Calculations on monoclinic Ag3ScIn2Se6 (C2/m) with DFT-r2SCAN yield an electron effective mass of 0.18 m_e. Calculations on monoclinic ordered Mg0.6Zn0.4O (C2/m) with DFT-HSE06 yield a theoretical band gap of 4.4 eV. With vdW-DF3-opt2, we obtain for CsCl-type PdCu an average DOS within approximately ±0.2 eV of the Fermi level of 0.968 states/eV per atom and an average Fermi velocity of 3.130 10⁵ m/s. Calculations on Hf4AlSiC2 (P-6m2) (on the lattice of Ti4AlSiC2) with DFT-HSE06 yield a theoretical band gap of 0.0 eV. Calculations on monoclinic K2SrI4 (C2/m) with DFT-r2SCAN (remark: without LO-TO splitting) yield an ω_max(Γ) of 136 cm-1. With PET-MAD-S 1.6+D3(BJ) (machine-learned potential), we obtain for cubic Cs2NaAlH6 (Fm-3m) a V/N of 15 Å3/atom. With DFT-PBEsol, we obtain for tetragonal BaCuGaSi2 (I-4m2) a softest optical mode frequency at q = 0 (negative if unstable) of 43.90 cm-1. Calculations on orthorhombic ordered Ba2Si0.5Ge0.5O4 (Pmn21) (at a pressure of 16 GPa) with DFT-HSE06 yield a V/N of 14 Å3/atom. Calculations on rhombohedral BTe (R-3m) with rev-vdW-DF2 yield a theoretical band gap of 1.3 eV. Calculations on tetragonal SrAg2P2 (I4/mmm) (lattice parameters set to SrPd2P2 values) with DFT-HSE06 yield a theoretical band gap of 0.0 eV. With EV93, we obtain for trigonal ordered W0.25Mo0.75S0.25Se1.75 (P3m1) (at a pressure of 3 GPa) a theoretical Eg (direct) of 0.907 eV. Calculations on monoclinic CdIn2Se2Te2 (C2) with DFT-r2SCAN yield a theoretical band gap of 1.2 eV.